With DFT (r2SCAN), we obtain for cubic La12MgCo6 in Im-3 a formation energy of -0.01 eV/atom.
Calculations on orthorhombic C6H7ClO3 in Pnma with r2SCAN+rVV10 yield a formation energy of -0.45 eV/atom.
Calculations on monoclinic Rb4HgBr7 in C2/m with r2SCAN+rVV10 yield a formation energy of -1.41 eV/atom.
With DFT (r2SCAN), we obtain for cubic LiAgTe in F-43m a formation energy of -0.64 eV/atom.
With DFT (r2SCAN), we obtain for Sr3Al2Sn2 in Immm a formation energy of -0.62 eV/atom.
Calculations on tetragonal La2MnAuN in P4/mmm with DFT (r2SCAN) yield a formation energy of -0.94 eV/atom.
With r2SCAN+U, we obtain for monoclinic Ag3MnBr2F6 in C2/m a formation energy of -1.57 eV/atom.
With r2SCAN+rVV10, we obtain for rhombohedral Ca2RhAl in R3m a formation energy of -0.46 eV/atom.
Calculations on monoclinic LaAuS2 in Pc with r2SCAN+rVV10 yield a formation energy of -1.52 eV/atom.
Calculations on trigonal Cs3As2Br6Cl3 in P-3m1 with r2SCAN+rVV10 yield a formation energy of -1.36 eV/atom.
Calculations on monoclinic RbOH·3H2O in P21/c with r2SCAN+rVV10 yield a formation energy of -1.21 eV/atom.
With DFT (r2SCAN), we obtain for orthorhombic Zr2Co4Ga3 in Cmce a formation energy of -0.32 eV/atom.
With DFT (r2SCAN), we obtain for hexagonal BaSr4Al5Sn in P-6m2 a formation energy of -0.40 eV/atom.
Calculations on tetragonal Ba2MgPd3Sb4 in P-4m2 with r2SCAN+rVV10 yield a formation energy of -0.88 eV/atom.
Calculations on tetragonal PrNd4N5 in I4 with DFT (r2SCAN) yield a formation energy of -1.57 eV/atom.
Calculations on monoclinic Ba4PdTeI2 in P2/m with r2SCAN+rVV10 yield a formation energy of -1.46 eV/atom.
Calculations on orthorhombic Eu2SnO4 in Pbam with DFT (r2SCAN) yield a formation energy of -2.61 eV/atom.
With r2SCAN+rVV10, we obtain for tetragonal Ba2PaSe2S2 in I4/mmm a formation energy of -2.14 eV/atom.
With r2SCAN+rVV10, we obtain for monoclinic CsTlPbS2 in C2/m a formation energy of -0.76 eV/atom.
With DFT (r2SCAN), we obtain for monoclinic ordered Ba0.6Sr0.4 in P21/m a formation energy of 0.01 eV/atom.
Calculations on tetragonal Sr2Pd3Zn4Ga in P-4m2 with DFT (r2SCAN) yield a formation energy of -0.52 eV/atom.
Calculations on Mo3Cr3Ga2 in R32 with DFT (r2SCAN) yield a formation energy of 0.00 eV/atom.
With r2SCAN+U, we obtain for Zn3Mn2O7 in Cmc21 a formation energy of -1.74 eV/atom.
With DFT (r2SCAN), we obtain for orthorhombic Sr2Ag3Zn5 in Ibam a formation energy of -0.21 eV/atom.